{"formula": "Ba2ZnUO6", "sg": "Fm-3m", "case": "electrons", "xc": "HSE06 with spin–orbit coupling", "remark": "The electrons are so heavy that they may hop rather than move in bands, which the calculation assumes", "thermopower at room temperature for a doping level of 1e+18 cm⁻³ [uV/K]": -814, "thermopower at room temperature for a doping level of 1e+19 cm⁻³ [uV/K]": -616, "thermopower at room temperature for a doping level of 1e+20 cm⁻³ [uV/K]": -417, "thermopower at room temperature for a doping level of 1e+21 cm⁻³ [uV/K]": -213}